full-Heusler Fe2MnSi, (110) slab, film 7.7 angstroms in thickness by PBEsol (remark: doubtful: it includes the strain energy of another functional's geometry) → γ_surf 2.72 J/m^2